GaP, Pt in an interstitial position (Ptᵢ) / G0W0 from r²SCAN + r²SCAN relaxation energies (remark: a lower state may be missing; spin-orbit coupling matters here, and is left out; less sure for a partly filled d or f shell; not converged with the cell's size; not checked against measurements) / ε(+1/0) − Ev 0.41 eV